We ran HSE06+D3 on Li2H6PtO6 [#147] (-2.25% (0001) biaxial strain) and found that its theoretical VBM–CBM gap is 4.6 eV.
When VNb4 [#166] is calculated with HSE06 hybrid DFT, the density of states within about 0.2 eV of the Fermi energy is 1.259 states/eV per atom.
We ran HSE06 hybrid DFT on RhNi3Zn4 [#123] and found that its mean atomic volume is 12 Å^3/atom.
When LiRuSb2O6 [#146] (cell parameters taken from LiRuBi2O6) is calculated with DFT (PBEsol), the density of states within about 0.2 eV of the Fermi energy is 0.407 states/eV per atom.
When MgCdHgSe3 [Cm] is calculated with r2SCAN meta-GGA, the frequency of the lowest Γ-point optical mode (negative values denote imaginary frequencies) is 29.27 cm^-1, the direction-averaged lattice contribution to the thermal conductivity at 300 K is 1.554 W/mK and the lattice thermal conductivity (κxx + κyy + κzz)/3 at 300 K with one isotope per element is 1.568 W/mK.
We ran MACE-MPA-0 (machine-learned potential) on Ba2SnSbO6 [#225] and found that its bulk modulus is 117 GPa.
We ran DFT (PBEsol) on LaSeO3F [#2] (-1.5% [001] uniaxial strain) and found that its mean atomic volume is 19 Å^3/atom.
We ran DFT (PBEsol) on ordered Cs0.5K0.5HS [#6] (under biaxial strain of +2% in the (100) plane, other dimensions fixed) and found that its frequency of the lowest Γ-point optical mode (negative values denote imaginary frequencies) is 34.32 cm^-1, its average electronic part of the relative permittivity is 2.912 and its static refractive index n(0) averaged over directions is 1.706.